{"compound": "InSbSe3", "space_group": "#36", "system": "[100] axis strained uniaxially by +1.5%", "method": "rVV10", "volume [Å³ per atom]": 28}